DFT results

| Formula | Space group | Case | Theory | Result |
|---|---|---|---|---|
| Sc3Ni2Os4 | #141 | - | DFT-r2SCAN | net moment 0.00 μB/atom |
| Ag4Hf3S8 | #198 | - | DFT-r2SCAN | energy of formation -1.12 eV/atom |
| NiPtO2 | #98 | - | r²SCAN+U | volume 11.9 Å³/atom |
| CsGe2Cl5 | Pmn21 | - | DFT-HSE06 | calculated least direct gap 3.48 eV; calculated band gap with spin-orbit coupling 3.47 eV |
| ScBe2C2 | #164 | spin-orbit: if heavy | r²SCAN with the coupling to phonons | Sommerfeld coefficient γ in r2SCAN, with any correction for spin-orbit coupling 6.26 mJ/(mol K²) |
| AgInS2 | R-3m | (11-20) surface | DFT-r2SCAN | surface energy 0.38 J/m2 |
| Cs2RbO | P-3m1 | - | r²SCAN+rVV10 | density 3.19 g/cm³; energy above competing phases 103 meV/atom; cohesive energy 2.10 eV/atom; states at Fermi level 0.20 per eV per atom |
| PaMnCSb | #129 | - | DFT-r2SCAN | largest atomic moment 4.01 μB; magnetisation 0.00 T; lead of parallel spins over the best other order -299 meV per magnetic atom |
| PbSnTe2 | #160 | - | DFT-r2SCAN | net moment 0.00 μB/atom |
| MgHfS3 | #148 | - | r²SCAN+rVV10 | net moment 0.00 μB/atom |
| BaRuGe3 | #107 | spin-orbit: if heavy | isotropic Eliashberg theory in r²SCAN | superconducting temperature by isotropic Eliashberg theory 2.6 K |
| RbCuS4 | #15 | element: Cu | harmonic phonons in HSE06 (as a correction to r²SCAN's) | lowest optical phonon at Γ (negative if imaginary) by HSE06 28 cm⁻¹; highest phonon at Γ without the LO shift by HSE06 488 cm⁻¹; lowest phonon among the waves that double the cell (negative if imaginary) by HSE06 -12 cm⁻¹; top of the phonon spectrum by HSE06 488 cm⁻¹ |